Computed values

| Compound | Space group | Case | Functional | Result |
|---|---|---|---|---|
| 2H-tungsten(IV) selenide | - | under biaxial strain of -4.5% in the (0001) plane, other dimensions fixed | PBE+D3(BJ) | energy difference ΔE with respect to the unstrained lattice 67.15 meV atom⁻¹; direction-averaged in-plane stress σ_ip (positive for tension) -13.22 GPa |
| 4H-BaRuO3 | P63/mmc | +1% biaxial strain in the (0001) plane | GGA-PBEsol | direction-averaged in-plane stress σ_ip (positive for tension) 2.413 GPa |
| Pb2BiTaO6 | #38 | - | MACE-MPA-0 (machine-learned potential) | average volume per atom 17.6 A^3/atom |
| NiPbC | #216 | - | MACE-MPA-0 (machine-learned potential) | wavenumber of the lowest-lying optical phonon at the Brillouin zone centre (negative if imaginary) -123.6 1/cm |